DFT results

borophosphosilicate glass with three B and two P to 14 Si (modelled as Si28B6P4O75), reaction Si-O + HF → Si-F + H-O of one molecule with one Si-O bond, at one 1.62 Å bond picked as typical, with the attacked Si bonded to 4 O, and the leaving O to 2 Si at an angle of 143° to the bond by r2SCAN+rVV10 (remark: barely checked against measurements; the glass is a bond-switching model; probably about 0.2 eV too low, to judge by coupled cluster on molecules; the highest of 2 saddles) -> TS energy (relative to the isolated molecule and bare glass) 0.94 eV, ETS − E(lowest state of the molecule beside the bond) 1.26 eV
clean ruthenium (0001) surface, reaction HfCp(NMe2)3 → Hf(C5H5)(NMe2)2* + NMe2* (HfCp(NMe2)3 = (cyclopentadienyl)tris(dimethylamido)hafnium) at a full inhibitor layer of acetic acid (bound by AcOH → C2H3O2* + ½ H2; 7.6 per nm²), surface cell area 1.57 nm² by rev-vdW-DF2//r2SCAN+rVV10 (remark: not checked against measurements; a structure isn't fully relaxed; a surface atom is drawn up, over an unknown barrier; from a constrained structure, not a true saddle) -> ΔETS (vs. separated reactants) 7.01 eV, barrier height measured from the adsorbed state 7.51 eV, ΔETS, inhibited minus uninhibited surface, each at its best site 8.79 eV
native oxide of Co metal (wurtzite CoO(0001) model, 5.7 bridging OH groups per nm²), reaction MoO2Cl2 → MoO2Cl* + Cl* at a full inhibitor layer of acetic acid (bound by AcOH + OH* → C2H3O2* + H2O; 5.7 per nm²), surface cell area 1.40 nm² by r2SCAN+rVV10 (remark: not checked against measurements; from a constrained structure, not a true saddle) -> ΔETS (vs. separated reactants) 0.50 eV, ΔETS, inhibited minus uninhibited surface, each at its best site 2.98 eV
bare Cu(111), reaction [C4H9N]H* + RuO4 → [C4H9N]ORuO2(OH)* at a full inhibitor layer of butylamine (bound by BuNH2 → C4H10N* + ½ H2; 6.1 per nm²), 1.48 nm² cell by r2SCAN+rVV10 (remark: not checked against measurements; an unconfirmed saddle) -> ΔETS (vs. separated reactants) 0.46 eV
amorphous Si3N4 with 4.3×10¹⁴ cm⁻² NH2 and 4.3×10¹⁴ cm⁻² NH, reaction [CHO2]* + Ru(EtCp)2 → EtCp* + [CHO2]Ru(EtCp) (Ru(EtCp)2 = bis(ethylcyclopentadienyl)ruthenium) at a full inhibitor layer of HCOOH (bound by HCOOH + NH2* → CHO2* + NH3; 4.3 per nm²), surface cell area 1.16 nm² by optB88-vdW//r2SCAN+rVV10 (remark: not checked against measurements; a higher saddle may lie on the way; from a constrained structure, not a true saddle; its edge-sharing tetrahedra may be unusually reactive; one patch of a glass that a learned potential made; the slab has a lower form) -> ΔETS (vs. separated reactants) 2.87 eV, barrier height measured from the adsorbed state 4.19 eV
amorphous HfO2 with 6.7×10¹⁴ OH/cm², reaction O-H* + HfCl4 → O-HfCl3* + HCl at a full inhibitor layer of butanethiol (bound by BuSH + OH* → C4H9S* + H2O; 3.3 per nm²), less one molecule per cell,, surface cell area 1.19 nm² by HSE06-D3(BJ)//r2SCAN+rVV10 (remark: not checked against measurements; an unconfirmed saddle; one patch of a glass that a learned potential made) -> ΔETS (vs. separated reactants) -1.01 eV, barrier height measured from the adsorbed state 0.92 eV, ΔETS, inhibited minus uninhibited surface, each at its best site 0.76 eV
clean molybdenum (110) surface, reaction Mo(NMe2)4 → Mo(NMe2)3* + NMe2* (Mo(NMe2)4 = tetrakis(dimethylamido)molybdenum) at a full inhibitor layer of butanethiol (bound by BuSH → C4H9S* + ½ H2; 5.9 per nm²), less one molecule per cell,, surface cell area 1.54 nm² by optB88-vdW//r2SCAN+rVV10 (remark: not checked against measurements; from a constrained structure, not a true saddle) -> ΔETS (vs. separated reactants) 5.31 eV, ΔETS, inhibited minus uninhibited surface, each at its best site 9.15 eV
a-Al2O3 (F coverage: 7.2 nm⁻²), reaction MoF6 → MoF5* + F*, surface cell area 1.11 nm² by optB88-vdW//r2SCAN+rVV10 (remark: r2SCAN+rVV10 missed its lab check on barriers; one patch of a glass that a learned potential made; the slab has a lower form) -> ΔETS (vs. separated reactants) -1.86 eV